First-principles data

formula	space group	case	method	remark	result
TaW2SnS8	-	freestanding sheet	r2SCAN	-	DOS near EF (about ±0.4 eV) 0.275 states/eV per atom
TiAl2	I41/amd, no. 141	substitutional magnesium impurity at the titanium site (Mg_Ti), 12.5% Mg substitution	r2SCAN	-	DOS near EF (about ±0.4 eV) 0.414 states/eV per atom
Pt2B	-	film with its surfaces parallel to the (10-11) planes, ~10 Å thick	HSE06	-	calculated band-gap energy 0.00 eV
SrMgInAl2	Imm2, no. 44	-	PBEsol	-	DOS near EF (about ±0.4 eV) 0.303 states/eV per atom
Ag2In2GeO6	C2/m	-	r2SCAN	-	cell parameter a 5.443 angstrom; lattice parameter b 9.486 angstrom; unit-cell edge length c 6.269 angstrom; mass per unit volume 6.344 g cm⁻³; average nearest-neighbor distance 1.998 angstrom; lattice angle β of the conventional cell 96.71 degrees
BaMgGaSn2	I-4m2, no. 119	-	PET-OMAD-S (machine-learned potential)	-	lowest optical-branch frequency at the BZ center (negative for an imaginary mode) 28.87 cm-1
Nb2V3Mo2(0001) surface	R-3m, no. 166	12.5-Å-thick slab	r2SCAN	-	surface energy per unit area 2.95 J/m²
scheelite-type CsTcO4(001) surface	I41/a, no. 88	7.0-Å-thick slab	r2SCAN	-	E_vac − E_CBM 3.45 eV
Ga3Al2BAs6	P3m1, no. 156	-	TASK	-	calculated largest gap near EF 0.604 eV; calculated highest occupied to lowest unoccupied eigenvalue gap 0.604 eV
NiAu4Cu3	Pmmm	neutral Ni vacancy, 32-atom cell	r2SCAN	-	DOS near EF (about ±0.4 eV) 0.400 states/eV per atom
LaGe2NbO8	I-4	neutral Nb vacancy, 60-atom cell, from the pure elements	PBEsol	-	formation energy 13.72 eV
Pt3Ag2	P1, no. 1	neutral platinum vacancy (V_Pt) (site 2 of 6), 30-atom supercell, Pt-rich conditions	HSE06	doubtful: it includes the strain energy of another functional's geometry	formation energy 1.34 eV
defect chalcopyrite ZnAl2Te4	-	substitutional lead impurity at the aluminum site (Pb_Al) (site 2 of 2), site fraction 1/10	PET-OMat-S+D3(BJ) (machine-learned potential)	-	energy of substitution 1.25 eV
Sc3PtGa2Al3	P-62m	(10-10) surface, 5.8 Å film	HSE12	-	vacuum work function 3.79 eV
Heusler MnFe2Al(110) surface	-	7.9-Å-thick slab	r2SCAN+rVV10	not the ground state; doubtful	vacuum work function 4.79 eV
Pt8In	I4/mmm, no. 139	-	PBEsol	-	DOS near EF (about ±0.4 eV) 0.976 states/eV per atom; arithmetic mean of the Voigt and Reuss shear moduli 73.76 GPa; Young's modulus E in the Hill approximation 202.2 GPa; C11 378.4 GPa; C12 179.2 GPa; C13 224.3 GPa
CdSiAsP	I212121	-	r2SCAN	-	ΔHf -0.24 eV/atom
FeCoPd4Ni5	Cm	-	MACE-MPA-0 (machine-learned potential)	-	arithmetic mean of the Voigt and Reuss shear moduli 75.21 GPa; Young's modulus E in the Hill approximation 198.8 GPa; highest Gamma-point phonon wavenumber of the calculated cell 231.6 cm-1; excess enthalpy over a mechanical mixture of C2/m Co2Pd4Ni5 and C2/m Fe2Pd4Ni5 -1.061 meV/atom; VRH Poisson's ratio 0.322; longitudinal acoustic velocity (polycrystalline average) 5.394 km s⁻¹
SrZnSn2	P21/m, no. 11	-	WC	-	K0 47 GPa
Mg3Ir2RhSn3	P-62m, no. 189	-	r2SCAN+SOC	-	DOS near EF (about ±0.4 eV) 0.403 states/eV per atom
Zn4Si3GeAs8	C2	-	PBEsol	-	ΔHf -0.11 eV/atom
Ca2MgCu2	P-3m1, no. 164	neutral calcium vacancy (V_Ca), cell size N_atoms = 30	PBEsol	-	DOS near EF (about ±0.4 eV) 0.648 states/eV per atom
WMoVSe6	Cm, no. 8	freestanding sheet, 2 ML	r2SCAN+D3(BJ)	-	total magnetic moment per atom 0.11 μ_B/atom
MgPbSn2Te4	P2/m	neutral Pb-on-Te antisite (next to 1 Mg, 2 Pb and 3 Sn), 32-atom cell, from the pure elements	PET-MAD-S 1.6 (machine-learned potential)	-	formation energy 1.75 eV
La2Rh2Au	P4/mbm, no. 127	-	r2SCAN	-	DOS near EF (about ±0.4 eV) 0.577 states/eV per atom
In5N2PAs2	R3m	-	HSE06	doubtful: it includes the strain energy of another functional's geometry	ΔHf 0.05 eV/atom
Ni4InSn6(001) surface	I-42m, no. 121	9.4-Å-thick slab	HSE06	-	DOS near EF (about ±0.2 eV) 0.453 states/eV per atom
Pd3S2(10-11) surface	R32, no. 155	8.7-Å-thick slab	r2SCAN+SOC	-	DOS near EF (about ±0.2 eV) 0.448 states/eV per atom
Cs2UBr6	Fm-3m, no. 225	-	PBEsol+U	-	maximum atom-resolved spin moment 2.119 μ_B
SrPd2As4	I4/mmm, no. 139	-	OFR2	-	cell volume per atom 22.8 Å3/atom
Ta2Mo3	P4/mmm	(110) surface, 6.7 Å film	r2SCAN	-	surface energy per unit area 3.07 J/m²
K8Na3Tl13	R-3m, no. 166	-	MS0	doubtful: the average over energy may be far from the value at the Fermi level itself, and can even change the other way	DOS near EF (about ±0.4 eV) 0.434 states/eV per atom